First-principles data

[DFT (r2SCAN)] Ag2SnF8 (C2/m): mean spins with what they induce (Ag) = 1 μB
[r²SCAN+rVV10] KLiCeS3 (P21/m): mean Bader basin volume (K) = 21.7 Å³, mean Bader basin volume (Li) = 3.4 Å³, mean Bader basin volume (Ce) = 18.6 Å³, mean Bader basin volume (S) = 35.0 Å³